Simulation summary

Al(CH₃)₂Cl₂* + Rh(PF₃)₂* → Rh(CH₃)(PF₃)₂* + Al(CH₃)Cl₂* step on the (110) surface of RhAl with mixed Al/Rh termination by r2SCAN+rVV10//rev-vdW-DF2 (remark: the same calculation in rev-vdW-DF2 missed its lab check) -> ΔE‡ from the separately adsorbed reactants 1.56 eV